{"formula": "ZrCoBi (110) (F-43m)/SrN2O6 (110) (Pa-3) junction", "xc": "r²SCAN+rVV10 with HSE06 band edges", "band offset VBM(ZrCoBi) − VBM(SrN2O6) [eV]": 4.36, "band offset CBM(ZrCoBi) − CBM(SrN2O6) [eV]": -0.128}